Computed values

At the PBE0-D3(BJ)/SMD//B3LYP-D4 with no outer waters level, the aqueous conversion of [Pb(HSO4)(H2O)5]⁺ (roughly octahedral, singlet, ligand bound by 1 sulfuryl O, protonated at sulfuryl O) to [Pb(HSO4)(H2O)4]⁺ (square pyramidal, singlet, ligand bound by 1 sulfuryl O, protonated at sulfuryl O) (balanced by liquid water; ligand, in any protonation state: sulfate) (remark: not checked against measurements) shows a ΔG° at 25 °C of -12.9 kJ/mol.
According to rev-vdW-DF2, a Zr monomer on bare InP(110) (remark: the same calculation in r2SCAN+rVV10 missed its lab check on metal adatoms; the adatom is metastable, as it's lower once it enters or rearranges the surface; it lies within the top layers, so is no ordinary adatom) has an energy of adsorption from the free atom (negative for stable adsorption) of -5.078 eV.
At the r²SCAN+rVV10 level, a single Co adatom on Ti-substituted Cu(111) (Ti in 1/4 of the top layer) (remark: not checked against measurements; the adatom is metastable, as it's lower once it enters or rearranges the surface; functionals disagree on its spin; the added element's arrangement is assumed) shows a ΔE_hop, easy direction of 0.187 eV and an activation energy for adatom exchange with a surface atom of 0.656 eV.
At the r²SCAN level, the H–C complex (Hᵢ–Cᵢ) in cubic diamond (carbon) (charge 0, Cs symmetry, local vibrational mode: the 3rd highest of 7, a bend or wag of H across its bond to C) shows a change in harmonic wavenumber when the defect's carbon-12 atom is replaced by carbon-13 of -15.0 cm-1 and a harmonic isotope shift ν(¹³C) − ν(¹²C) for one C neighbor 1.31 Å from the defect's C of -12.7 cm-1.
At the HSE06 on r²SCAN geometries level, an O atom (bonded to 2 In and 2 Zn; 3.68 Å from the defect) at interstitial H (charge +1; as a hydroxyl; nearest metals Zn at 2.3 Å, In at 2.6 Å, In at 2.6 Å, In at 2.6 Å and In at 3.0 Å) in amorphous In-Ga-Zn oxide (In:Ga:Zn = 3:1:1) (remark: such values missed their lab check; a learned potential made the glass; the structure isn't a minimum in HSE06; includes a lasting rearrangement of the glass) shows a ¹⁷O NMR quadrupolar coupling parameter C_Q of 2.46 MHz.
According to RPBE, an interface-adjacent O vacancy for o-HfO₂(100) on a-SiO₂ (5.0 Å into the amorphous SiO2 from interface 1, total charge 0, reaction: Si-Si + H2O → Si-OH + H-Si) (remark: one path at one site in one model; may include a change elsewhere in the stack; the products have a lower arrangement; not checked against measurements) has a final-state energy relative to the isolated neutral site and gas-phase H₂O of -0.92 eV.
At the r²SCAN level, O_i near the a-ZrO₂/a-Al₂O₃ interface (4.3 Å into the amorphous ZrO2 from interface 1, bonded to 1 O + 2 Zr at charge +2, bonded to 3 Zr at charge -2, Fermi level at the VBM of amorphous ZrO2, against O2 molecules) (remark: one site in one model; its depth differs with its charge; not checked against measurements) shows a formation energy (q = +1) of 0.21 eV and a formation energy (q = -2) of 2.83 eV.
At the rev-vdW-DF2 level, the reaction AlH3(N(CH3)3)* → AlH2(N(CH3)3)* + H* on Al/Ni-terminated NiAl(110) precovered with 3.7 (Cp) per nm² (1.64 nm² cell) (remark: the layer rearranges into a higher form than its reference, and a lower one may exist) shows an Al-H bond length in the transition state (breaking bond) of 2.55 angstrom, an imaginary frequency of the transition state (magnitude, rigid slab) of 309 cm-1, a net adsorbate charge at the transition state from Bader analysis of 0.36 e and a zero-point vibrational energy correction to the forward reaction barrier of -0.05 eV.
At the rev-vdW-DF2 level, the band of the O-H stretch of hydrogen-bonded OH bonded to three Ti (the higher in wavenumber of 2 such; one mode per cell) at the reacting site after the step O-H* + MoO2Cl2 → O-MoO2Cl* + HCl on TiN(111) with 1 ML O in the next-layer N positions and H on one third of the O (0.9 nm² cell) (remark: not checked against measurements; an idealized termination; the product may have lower forms) shows a per-cell infrared absorption intensity for light polarized normal to the surface of 9.8 km/mol.
According to transition-state theory on HSE06-D3(BJ)//r²SCAN+rVV10, the reaction (O)2Zr(C5H5)(NMe2)* + H2O → (O)2Zr(C5H5)(OH)* + HNMe2 (co-reactant's ligand exchange; following O-H* + ZrCp(NMe2)3 → O-Zr(C5H5)(NMe2)2* + HNMe2 and then O-H* + O-Zr(C5H5)(NMe2)2* → (O)2Zr(C5H5)(NMe2)* + HNMe2; the grafted Zr is bonded to two O of the surface) on a-SiO₂ slab with a surface OH concentration of 4.1 per nm² (1.45 nm² cell) (remark: r2SCAN+rVV10 missed its lab check on barriers; a higher saddle may lie on the way; one patch of a glass that a learned potential made; the reference surface relaxed to a lower form) has a log_10 k(300 °C) for barrier crossing by the adsorbed reactant (k in s⁻¹) of 5.8 and a log_10 k(400 °C) for barrier crossing by the adsorbed reactant (k in s⁻¹) of 6.5.
According to r²SCAN+rVV10//rev-vdW-DF2, the reaction SiH4* → SiH3* + H* on Si-terminated NbSi2(10-12) precovered with 3.9 N(CH3)2 per nm² (1.53 nm² cell) (remark: the same calculation in rev-vdW-DF2 missed its lab check on clean surfaces' barriers; the layer rearranges into a higher form than its reference, and a lower one may exist; any barrier to entering the layer is left out) has a saddle-point energy with respect to the gaseous reactant of -0.35 eV.
According to r²SCAN+rVV10, initially bare hexagonal La₂O₃(0001) after adsorption of 5.8 HF per nm² (1.20 nm² cell) (remark: a rebuilt layer, which a real surface needn't reach; from a provisional projection) has an initial-state average ICOHP of the back bonds to La left unbroken, for surface O that gains 1 added H neighbours of -4.57 eV and a ⟨ICOHP⟩ of intact O–La backbonds, after modification, surface O with 1 added H of -2.35 eV.